- C₂PbSi (R3m, No. 160), neutral interstitial Li atom (Liᵢ), (0001) biaxial strain ε = -1% (indexed on the ordered crystal's axes), 28 atoms per cell, elemental reference states: r2SCAN+D3(BJ) (remark: doubtful: it includes the strain energy of another functional's geometry) E_form 0.6 eV
- ScNbInC (P63mc), neutral Nb-on-In antisite, 32-atom cell, from the pure elements: DFT (r2SCAN) E_form 2.1 eV
- Ba2HfZrO6 (P4/mmm), neutral Hf vacancy, 40-atom cell, from the pure elements: DFT-LDA (remark: doubtful: it includes the strain energy of another functional's geometry) E_form 17.5 eV
- AlInO₆Sc₂ (R3, No. 146), neutral interstitial O (Oᵢ), 40-atom supercell, elemental reference states: DFT (PBEsol) E_form 1.5 eV
- LiCuIn2Se4 (I-4), neutral Cu vacancy, 32-atom cell, from the pure elements: PET-OMAD-S (machine-learned potential) E_form 0.7 eV
- ordered Sn₀.₅Ge₀.₅O₂ (Pnc2, No. 30), neutral O vacancy defect (Vac_O) (next to 1 Ge and 2 Sn), 24-atom supercell, elemental reference states: PBE+D3 (remark: doubtful: it includes the strain energy of another functional's geometry) E_form 3.4 eV
- AuPt₇ (Fm3̄m, No. 225), neutral Pt vacancy defect (Vac_Pt) (next to 12 Pt), supercell size: 32 atoms, chemical potential limit: Au-rich: DFT (PBEsol) E_form 1.5 eV
- sillimanite (Al₂O₅Si), neutral Al vacancy defect (Vac_Al) (4-fold site), 32-atom supercell, elemental reference states: AM05 (remark: doubtful: it includes the strain energy of another functional's geometry) E_form 12.6 eV
- 4H-carborundum (P6₃mc, No. 186), neutral C-on-Si antisite defect (C_Si) (site 2 of 2), -0.75% biaxial (0001) strain, 32-atom supercell, C-rich conditions: DFT (r2SCAN) (remark: doubtful: it includes the strain energy of another functional's geometry) E_form 3.5 eV
- AlGa₅S₃Se₃, neutral Se-on-Ga antisite defect (Se_Ga) (next to 1 Al, 2 S and 1 Se) in a sheet, 36-atom supercell, elemental reference states: SevenNet-l3i5 (machine-learned potential) E_form 1.5 eV
- gamma-MoC (P-6m2), neutral H interstitial, 36-atom cell, from the pure elements: DFT (PBE) E_form 0.6 eV
- Ca₃GeO (Imma, No. 74), neutral Ca vacancy defect (Vac_Ca) (11-fold site), 30-atom supercell, elemental reference states: DFT-LDA (remark: doubtful: it includes the strain energy of another functional's geometry) E_form 2.4 eV
- diamond cubic elemental silicon, neutral interstitial Li atom (Liᵢ), 32-atom supercell, elemental reference states: AM05 (remark: doubtful: it includes the strain energy of another functional's geometry) E_form 0.1 eV
- RhNiAs (P4/nmm), neutral Rh vacancy, 24-atom cell, from the pure elements: BLYP (remark: doubtful: it includes the strain energy of another functional's geometry) E_form -0.3 eV
- O₄RuTi (P4̄2₁m, No. 113), neutral O vacancy defect (Vac_O) (next to 2 Ru and 1 Ti), 24-atom supercell, elemental reference states: MACE-MPA-0 (machine-learned potential) E_form 3.5 eV
- AlAsGaN (P3m1, No. 156), neutral N vacancy defect (Vac_N), 36-atom supercell, elemental reference states: DFT-LDA (remark: doubtful: it includes the strain energy of another functional's geometry) E_form 1.8 eV
- CsCl-type HgLi (Pm3̄m, No. 221), neutral interstitial H atom (Hᵢ), supercell size: 32 atoms, chemical potential limit: Li-rich: SCAN (remark: doubtful: it includes the strain energy of another functional's geometry) E_form 0.5 eV
- rutile GeO2 (P42/mnm), neutral H interstitial, 24-atom cell, Ge-rich: DFT-LDA (remark: doubtful: it includes the strain energy of another functional's geometry) E_form 0.9 eV
- Mo₃PtSe₈ (Pmm2, No. 25), neutral Mo vacancy defect (Vac_Mo) (site 2 of 3), 24-atom supercell, elemental reference states: PET-OMAD-S (machine-learned potential) (remark: doubtful: it includes the strain energy of another functional's geometry) E_form 2.3 eV
- ordered GeS₀.₅Te₀.₅ (Cm, No. 8), neutral interstitial Te (Teᵢ), 36-atom supercell, elemental reference states: revTPSS (remark: doubtful: it includes the strain energy of another functional's geometry) E_form 1.5 eV
- Pd (palladium) (Fm3̄m, No. 225), neutral interstitial O atom (Oᵢ), 27-atom supercell, elemental reference states: SevenNet-l3i5 (machine-learned potential) E_form 0.5 eV
- ordered W₀.₅Mo₀.₅N (P6₃/mmc, No. 194), neutral Mo-on-W antisite defect (Mo_W), 32-atom supercell, elemental reference states: PET-MAD-S 1.6 (machine-learned potential) E_form -0.6 eV
- ordered Zr₀.₂₅Ti₀.₇₅O₂ (Cm, No. 8), neutral Zr vacancy defect (Vac_Zr), 48-atom supercell, elemental reference states: DFT (PBE) E_form 13.7 eV
- Pb₂ZrTiO₆ (lead zirconate titanate 50/50) (Pm, No. 6), neutral O vacancy defect (Vac_O) (next to 1 Zr), 30-atom supercell, elemental reference states: SCAN (remark: doubtful: it includes the strain energy of another functional's geometry) E_form 5.4 eV